Computed values

Pb<sub>2</sub>TiNbO<sub>6</sub> (P4/mmm), Ru incorporated on the Ti sublattice, 1 in 4 | rev-vdW-DF2 (remark: doubtful: it includes the strain energy of another functional's geometry) | substitution energy: 5.48 eV
AuCuSn<sub>2</sub> (P3m1), In incorporated on the Sn sublattice (site 4 of 8), 1 in 24 | HSE06 (remark: doubtful: it includes the strain energy of another functional's geometry) | substitution energy: -0.19 eV
Au8Sb, (110) film, about 13 Å thick, with Ag for the outermost Au | HSE06 | theoretical band gap: 0.00 eV
CaIr<sub>2</sub>RhAl<sub>4</sub> (R-3m), Ru incorporated on the Ir sublattice, 12.5% Ru | HSE12 | density of states within about 0.4 eV of the Fermi level: 0.131 states/eV per atom
Ti<sub>3</sub>Co<sub>2</sub>Au<sub>3</sub> (P-62m) | optB88-vdW | density of states within about 0.4 eV of the Fermi level: 0.742 states/eV per atom
Heusler MgNi<sub>2</sub>In, (110) facet, 8.6 Å film | LDA | density of states within about 0.2 eV of the Fermi level: 0.488 states/eV per atom
W<sub>5</sub>As<sub>4</sub> (I4/m), (110) facet, 20.3 Å film | r2SCAN+SOC (remark: doubtful: it includes the strain energy of another functional's geometry) | surface energy: 1.04 J/m2
CdMn<sub>2</sub>Br<sub>6</sub> (P-31m), free-standing 2D crystal, 2 layers | BEEF-vdW | electron affinity: 4.58 eV
TiAl<sub>5</sub> (C2/m), Ga incorporated on the Al sublattice (site 1 of 3), 1 in 30 | HSE06 | density of states within about 0.4 eV of the Fermi level: 0.473 states/eV per atom
LiNi<sub>2</sub>Si (Fm-3m), (110) facet, 9.7 Å film | optB88-vdW (remark: doubtful: it includes the strain energy of another functional's geometry) | surface energy: 1.50 J/m2
Y<sub>2</sub>RhAl<sub>4</sub>Ge<sub>2</sub> (I4/mmm), (001) facet, 9.8 Å film | LDA | theoretical band gap: 0.00 eV
ScNi<sub>4</sub>As<sub>2</sub> (P4<sub>2</sub>/mnm) | r2SCAN-L | density of states within about 0.4 eV of the Fermi level: 0.744 states/eV per atom
Ga<sub>3</sub>NAsSb (Imm2), (100) facet, 5.6 Å film | HSE06 | theoretical band gap: 0.31 eV
Y3InO (P63/mmc), La substituting for Y, 16.7% La | AM05 | density of states within about 0.4 eV of the Fermi level: 0.842 states/eV per atom
Ba<sub>2</sub>HfFeO<sub>6</sub> (Fm-3m) | HISS | largest spin moment on one atom: 3.889 μB
MgYAl (P-62m), (10-10) facet, 19.0 Å film | HSE12s | density of states within about 0.2 eV of the Fermi level: 0.476 states/eV per atom